- AuAgIn in F4̄3m, No. 216: r²SCAN density of states within about 0.2 eV of the Fermi level 0.374 states/eV per atom